DFT results

Compound & Space group & Functional & E$_{coh}$ [eV atom⁻¹] & Crystal density [g/cm³] \\
\hline
ScMnGa$_{4}$ & Pmma & r²SCAN & 3.49 & 6.46 \\